First-principles data

When the reaction [C6H4FN]H* + Hf(NMe2)4 → [C6H4FN]Hf(NMe2)3* + HNMe2 (Hf(NMe2)4 = tetrakis(dimethylamido)hafnium) at a full inhibitor layer of FC6H4NH2 (bound by FC6H4NH2 + OH* → C6H5NF* + H2O; 3.3 per nm²) on a-HfO₂ with an OH site density of 6.7 sites/nm² (1.19 nm² supercell) is calculated with rev-vdW-DF2//r2SCAN+rVV10 (remark: not checked against measurements; one patch of a glass that a learned potential made; other bonds change too), the reaction energy (from the separated reactants to the adsorbed products) is 0.43 eV and the reaction energy (from the separated reactants to the separated products) is 0.32 eV. We ran rev-vdW-DF2//r2SCAN+rVV10 on the reaction [C4H10O3P]* + Mo(CO)6 → [C4H10O3P]Mo(CO)5* + CO at a full inhibitor layer of butylphosphonic acid (bound by BuPO3H2 → PC4H10O3* + ½ H2; 5.6 per nm²), less one molecule per cell, on bare TiN(100) (1.78 nm² cell) (remark: not checked against measurements; from a constrained structure, not a true saddle) and found that its transition-state energy (relative to the separated reactants) is 3.67 eV.